Calculated properties

[r²SCAN] oxygen vacancy, low-density amorphous InGaZnO4, 5.24 g/cc, N = 168 atoms, sample 6 (remark: a learned potential made the glass; not checked against measurements; the RPA puts such levels lower in energy; corrected for the glass's own relaxation): transition level below conduction band (+2/0, between each charge's most stable site) = -0.06 eV